Within r2SCAN meta-GGA, BaHf₄O₂₄P₆ (R3̄, no. 148) is found to have a theoretical bandgap of 5.83 eV.

Within r²SCAN+rVV10, C₈H₈N₂O₄S₂ (P2₁/c, no. 14) is found to have an average C Bader charge of 0.74 e, an average H Bader charge of 0.11 e, an average O Bader charge of -1.16 e, an average N Bader charge of -1.31 e and an average S Bader charge of 0.20 e.

Within r2SCAN meta-GGA, Bi₂MoNpO₈ (Cmmm, no. 65) is found to have a theoretical direct band gap of 0.43 eV and a theoretical band gap with SOC of 0.32 eV.

AcNpO₆Tm (P3̄1c, no. 163) was studied in r2SCAN meta-GGA (remark: 4f levels left out), where its energy above the convex hull equals 0.0 meV/atom, its ρ_calc equals 8.22 g cm⁻³ and its net non-4f magnetic moment equals 1 μB per formula unit.

KLaSiTe₄ (P2₁, no. 4) was studied in r²SCAN+rVV10, where its effective mass of holes in the b direction equals 0.25 m_0, its valence-band hole effective mass at an angle of 8° to the reciprocal axis a* equals 2.4 m_0 and its hole band mass in a direction inclined at 8° to [001] equals 7.2 m_0.

IrNi₂Pt₂Rh₄ (C2/m, no. 12) was studied in r2SCAN meta-GGA, where its theoretical band gap with SOC equals 0.00 eV.

Within r²SCAN shifted to the HSE06 gap, CeCuInS₃ (Cmcm, no. 63) is found to have a long-wavelength limit of the optical refractive index n_∞ of 3.01, an optical permittivity ε_opt of 9.06, a n(589 nm) of 3.65, a long-wavelength refractive-index anisotropy of 0.314, a Δn at 589 nm of 1.041 and an optical absorption edge at 1 μm⁻¹ (direct transitions only) of 1.40 eV.

InNbTa₄ (C2/m, no. 12) was studied in r2SCAN meta-GGA, where its Nb-site V_zz equals 11.3 ×10²¹ V/m², its EFG asymmetry parameter η at the Nb site equals 0.11, its size of the Nb NMR quadrupolar coupling C_Q equals 87.2 MHz, its highest pure quadrupole resonance frequency of niobium equals 14.5 MHz, its In-site V_zz equals -3.52 ×10²¹ V/m² and its EFG asymmetry parameter η at the In site equals 0.08.